{"formula": "Bi2Si2O7", "sg": "P21/c", "xc": "DFT-r2SCAN", "net magnetic moment [μB/atom]": 0.00}